First-principles data

Calculations on a neutral La monovacancy (VLa) (site 1 of 2) in BaLa₅S₈ (I4̄) (28-atom cell) with HSE06 (remark: doubtful: the cell, or its vacuum, may be too small for this result) yield an average DOS within approximately ±0.4 eV of the Fermi level of 0.437 states/eV per atom.
With PBEsol, we obtain for a neutral Hf monovacancy (VHf) (site 1 of 4) in Hf₄Zr₃C₂N₅ (P1) (42-atom cell) an average DOS within approximately ±0.4 eV of the Fermi level of 0.229 states/eV per atom.